formula & symmetry & functional & result \\
\hline
La₂Au & Pnma, #62 & DFT (r2SCAN) & electrons per atom (filled shells, La 5d) 2.3; band centre from the Fermi level (filled shells, La 5d) -1.52 eV; electrons per atom (filled shells, La 4f) 0.1; band centre from the Fermi level (filled shells, La 4f) -1.57 eV; electrons per atom (filled shells, Au 5d) 9.4; band centre from the Fermi level (filled shells, Au 5d) -4.96 eV \\
ScGa7 & Fm-3m & DFT (r2SCAN) & electrons per atom (filled shells, Sc 3d) 2.0; band centre from the Fermi level (filled shells, Sc 3d) -2.20 eV; electrons per atom (filled shells, Ga 4s) 1.2; band centre from the Fermi level (filled shells, Ga 4s) -5.59 eV; electrons per atom (filled shells, Ga 4p) 1.9; band centre from the Fermi level (filled shells, Ga 4p) -4.23 eV \\